## BCa₂Ru₂Si₂ [C2/m]
r2SCAN results
formation energy: -0.66 eV/atom

## ordered Ta₀.₅Nb₂.₅Sb [P4̄m2]
r2SCAN results
formation energy: -0.33 eV/atom